Computed values

| formula | case | theory | remark | Ir 4f7/2 binding energy (referenced to the Fermi level, calibrated to one measured line) [eV] | Ir 4f7/2 relative binding energy (substrate line set to zero) [eV] |
|---|---|---|---|---|---|
| bare Ir(111) | surface Ir atom (bonded to 9 Ir, and to Ta of the adsorbate; 0.1 Å above the adsorbate-free surface's top heavy atom) beside intact adsorbed Ta(NtBu)(NEt2)3, coverage 0.63 per nm² | PBEsol ΔSCF on r2SCAN+rVV10 geometries | its lab check passed, but had no case like this | 60.44 | -0.37 |